WC run on rhombohedral Rh₃PtCu₃ in R3m, #160 finished: mean density of states in a window of roughly ±0.2 eV centred on E_F = 1.366 states/eV per atom